DFT results

Within rev-vdW-DF2//r2SCAN+rVV10, the reaction Al(hfac)2* + F* → Al vacancy + AlF(hfac)2(g) at a top Al atom (originally bonded to 6 F) on 6-fold site of α-AlF3(01-12) (periodic surface cell, 1.92 nm² in area) (remark: not checked against measurements; a state may be metastable) is found to have an etch product desorption energy of 4.48 eV.